Calculations on the product complex for the gas-phase ligand-exchange reaction TaCl5 + GeH4 → TaHCl4 + GeH3Cl (calculated as a singlet) with r2SCAN-D4//ωB97X-D3(BJ) (remark: not checked against measurements) yield a relative enthalpy at 298 K (vs. separated reactants) of 44.2 kJ mol⁻¹.

With ωB97M-V//ωB97X-D3(BJ), we obtain for the product complex for the gas-phase abstraction reaction TiCl4 + GeH3 → TiCl3 + GeH3Cl (S = 1/2) (remark: not checked against measurements) a relative enthalpy at 298 K (vs. separated reactants) of -118.9 kJ mol⁻¹.

With ωB97M-V//ωB97X-D3(BJ), we obtain for the exit-channel complex of the protolysis HfH2F2(g) + H2(g) → HfH3F(g) + HF(g) (calculated as a singlet) (remark: not checked against measurements) a relative enthalpy at 298 K (vs. separated reactants) of 200.3 kJ mol⁻¹.

With r2SCAN-D4//ωB97X-D3(BJ), we obtain for the entrance-channel complex of the gas-phase HfI4 + HCOOH → Hf(HCOO)I3 + HI protolysis (calculated as a singlet) (remark: not checked against measurements) a relative enthalpy at 298 K (vs. separated reactants) of -65.0 kJ mol⁻¹.